r²SCAN run on tetragonal CdHgS2 (I-42d, no. 122) finished: mean atomic volume = 26 Å³/atom
r²SCAN run on Ta5Ru (C2/m), +1.5% uniaxial strain along [010] finished: wavenumber of the lowest-lying optical phonon at the Brillouin zone centre (negative if imaginary) = 119.5 cm-1
MS2 run on rhombohedral HIrSSe (R3m, no. 160) finished: computed VBM–CBM gap = 1.7 eV
B3LYP run on Cd2ZnTe3 (P3m1), +1% biaxial strain in the (0001) plane, other dimensions held finished: computed minimum direct energy gap = 1.672 eV
BLYP run on rhombohedral IrRbSe2 (R-3m, no. 166) finished: wavenumber of the lowest-lying optical phonon at the Brillouin zone centre (negative if imaginary) = 61.42 cm-1
r²SCAN run on tetragonal Ag2RaS4Si (I-42m, no. 121) finished: formation energy from the elements = -1.1 eV per atom
GGA-PBEsol run on tetragonal Al4GeIr5 (P4/mmm, no. 123), +1% uniaxial deformation along [110] (remark: doubtful: the k-mesh, or the interpolation on it, may be too coarse; without LO-TO splitting) finished: top zone-centre optical mode = 433 cm-1
GW (G₀W₀@PBE) run on rhombohedral CaF6Ni (R-3, no. 148) finished: computed VBM–CBM gap = 4.7 eV